When a surface Hf atom (bonded to 5 F and O, and to N of the adsorbate; 0.7 Å below the adsorbate-free surface's top heavy atom) beside intact adsorbed ZrCp(NMe2)3 on fluorinated m-HfO₂(1̄11) slab with 18.3 F atoms per nm² of surface (coverage 0.76 × 10¹⁴ cm⁻²) is calculated with PBEsol ΔSCF on r²SCAN+rVV10 geometries (remark: its lab check passed, but had no case like this; the surface is metastable, as it has a lower form; partly dissociated, with a bond stretched by over 18%; a bond of the surface opens; less sure, as electrons probably drifted into a level that the hole pulls down; less sure for a transition metal in a compound), the Hf 4f7/2 BE shift from the substrate signal is 1.47 eV.
We ran r²SCAN+rVV10 on rescaled rev-vdW-DF2 geometries on C absorbed interstitially beneath the Si-terminated (021) surface of C49 TiSi₂ (axes a < c < b, 1.2 C atoms/nm², most stable site up to 2.37 Å deep) (remark: the same calculation in rev-vdW-DF2 missed its lab check on pure metals; the real surface would probably be partly covered by its own adatoms) and found that its absorption energy E_abs (C from gaseous CH₄ minus 2 H₂, negative values exothermic) is 2.44 eV and its ΔE relative to on-surface C is 1.05 eV.
When the solution-phase oxidation by HO₂⁻ of the Si–Ge linkage in Si(GeH₃)(SiH₃)(OH)–GeH₃ (a cluster mimicking SiGe, with water as solvent) (stepwise oxidation mechanism, 3 additional explicit waters, etchant concentration 1 mol/L) is calculated with LC-ωPBE-D3(BJ)/SMD//B3LYP-D4 (remark: this method missed its lab check; the change with temperature is unreliable; ωB97M-V's barriers for Ge and SiGe are far above those from measured etch rates), the log₁₀(k_TST/s⁻¹) per bond (80 °C, [etchant] = 1 M) is 4.2.
We ran r²SCAN ΔSCF on r²SCAN+rVV10 geometries on a C atom (bonded to H and 2 C, and to Si of the surface; one of 2 alike) of intact adsorbed phenol on bare Si(100), with buckled dimers (p(2×2)) (coverage 0.85 per nm²) (remark: not checked against measurements) and found that its core-level C 1s binding-energy shift (relative to C bonded to H and 2 C in gaseous phenol, a mean over 2 such atoms) is -0.87 eV, its initial-state part of the C 1s shift (relative to C bonded to H and 2 C in gaseous phenol, a mean over 2 such atoms) is 1.11 eV and its final-state (screening) part of the C 1s shift (relative to C bonded to H and 2 C in gaseous phenol, a mean over 2 such atoms) is -1.98 eV.
When Y substituting for Hf at the 180° domain wall on (010) in ferroelectric orthorhombic (Pca2_1) HfO₂ (tetragonal pattern retained, polar layers in registry, -2% biaxial strain perpendicular to the polar axis, charge state -1, defect at fractional (0, 0, 0) of the non-polar parent, 52 Å² of wall area per defect, wall motion with oxygen remaining inside its cation tetrahedron) is calculated with PBEsol on r²SCAN+rVV10 geometries (remark: not checked against measurements), the clean-wall barrier for an equal wall area is 0.131 eV.
We ran r²SCAN on HSE06 geometries on Mn on Zr's site in monoclinic ZrO2 (P21/c) (charge +2, spin 1/2, about C1 symmetry, nucleus: Mn with 6 O at 1.84 to 2.00 Å, part of the defect and with the most spin) (remark: the ground state is unsure; may be spin-contaminated) and found that its atomic spin population (Voronoi partitioning) is 2.850 electrons.
We ran DD-PBE0 on HSE06 geometries on a substitutional osmium impurity at the indium site in bixbyite In₂O₃ (Ia3̄) (charge +1, spin 1, on the In site with 6 O at a mean 2.18 Å, about Ci symmetry, nucleus: In with 6 O at 2.12 to 2.22 Å, 3.83 Å from the atom with the most spin, mean of 4 alike) and found that its indium-115 quadrupole coupling constant eQV_zz/h is -123 MHz and its atomic spin population (Voronoi partitioning) is 0.001 electrons.
We ran PBEsol on HSE06 geometries on a substitutional magnesium impurity at the boron site paired with a boron-site vacancy in c-BN (charge -1, spin 1/2, about C1 symmetry, nucleus: N with 3 B at 1.48 to 1.51 Å, 2.8 Å from the atom with the most spin) (remark: the ground state is unsure) and found that its isotropic hyperfine parameter A_iso of ¹⁴N is 23.5 MHz, its dipolar hyperfine coupling T of ¹⁴N (A∥ = A_iso + 2T) is 13.3 MHz, its ¹⁴N nuclear quadrupole coupling constant is -0.90 MHz and its atomic spin population (Voronoi partitioning) is 0.253 electrons.
When a free-standing (111) nanofilm (thickness 0.74 nm) of molybdenum silicide Mo₃Si (Pm3̄n) (11 atomic layers thick, Si-terminated top and bottom, current in the [12̄1] direction at 300 K) is calculated with RPBE on rescaled r²SCAN geometries (remark: not checked against measurements), the ballistic conductance per unit width G/W is 3.24 G₀/nm, the ballistic conductance per unit cross-sectional area is 0.336 ×10¹⁵ S/m², the bulk-normalized ballistic conductance per area is 0.434 and the bulk-normalized conductivity (CRTA, same τ as bulk) is 0.116.
When a Zn atom (bonded to 4 O at 1.98 to 2.07 Å) in a-In–Ga–Zn–O with cation ratio In:Ga:Zn = 3:2:1 (no defects, quench #8) is calculated with r²SCAN with semicore states (remark: such values missed their lab check; a learned potential made the glass), the ⁶⁷Zn quadrupolar coupling constant C_Q is 20.0 MHz.
When a loss peak (mostly the O-H stretch of hydrogen-bonded OH bonded to Hf and Si) in the infrared difference spectrum (after less before, reacting groups only, field normal to the surface, 20 cm-1 line width) of the step O-H* + O-Hf(OH)3* → (O)2Hf(OH)2* + H2O (earlier: HfCl4 binds at O-H and loses Cl as HCl, then H2O replaces the grafted group's Cl with OH, releasing HCl (three times)) on amorphous SiO₂ surface model (OH coverage = 4.1 nm⁻²) (1.5 nm² per periodic cell) is calculated with r²SCAN+rVV10 (remark: such values missed their lab check in r2SCAN+rVV10; one small patch, and a learned potential made the glass; the product may have lower forms), the harmonic wavenumber is 3493 cm-1.
When a W atom (in Cl4W; bonded to 4 Cl, and to 5 Ti of the surface) of the adsorbed product of the step WCl5 → WCl4* + Cl* on pristine Ti(0001) (coverage 0.84 × 10¹⁴ cm⁻²) is calculated with RPBE ΔSCF on r²SCAN+rVV10 geometries (remark: its lab check passed, but had no case like this; its calibration, in a metal, may not carry over; the product may have lower forms; less sure for a transition metal in a compound), the EB(W 4f7/2) (EF = 0, calibrated to one experimental line) is 31.25 eV.
We ran r2SCAN on H_i in low-density a-InGaZnO₄ (ρ = 5.24 g/cm³) (168-atom supercell, sample 5, EF at the CBM, referenced to ½H₂) (remark: a learned potential made the glass; the activation energy is too high, to judge by measurements) and found that its ΔEf(min) + ΔEm(long-range) for charge state +1 is 0.11 eV.
When gaseous NbCl5(C2H4) (name: pentachloro(ethylene)niobium) is calculated with G0W0@ωB97X-D3(BJ)//ωB97X-D3(BJ) (remark: not checked against measurements), the ionization energy of occupied level 7, counted from the highest, degenerate levels grouped is 13.6 eV, the ionization energy of occupied level 8, counted from the highest, degenerate levels grouped is 14.1 eV, the ionization energy of occupied level 9, counted from the highest, degenerate levels grouped is 14.2 eV, the ionization energy of occupied level 10, counted from the highest, degenerate levels grouped is 15.7 eV, the ionization energy of occupied level 11, counted from the highest, degenerate levels grouped is 17.2 eV and the ionization energy of occupied level 12, counted from the highest, degenerate levels grouped is 20.4 eV.
We ran HSE06-D3(BJ)//r²SCAN+rVV10 on the reaction O-H* + Ti(NEt2)4 → O-Ti(NEt2)3* + HNEt2 (first ligand exchange) on hydroxylated anatase TiO2(001), with 4.7 terminal OH per nm² (1.28 nm² cell) (remark: not checked against measurements) and found that its ΔE_rxn from the separated reactants to the separated products is -1.74 eV, its ΔE_rxn from the separated reactants to the separated products, at the most favourable site found is -2.11 eV, its E_rxn with the gaseous product still adsorbed, relative to the separated reactants is -1.84 eV and its E_des of the gaseous product is 0.10 eV.
We ran r²SCAN+rVV10 on an uncharged 180° domain wall in the SnS-prototype PbGeTe₂ monolayer with germanium and tellurium above and lead and tellurium below (started on a row with a lower metal, two walls per 6 cells) (remark: not checked against measurements; the wall may be at a saddle, and functionals differ widely) and found that its wall line energy γDW (negative values indicate a preference for stripes) is 49.83 meV/Å and its max. polar off-centering between DWs divided by the monodomain value is 0.97.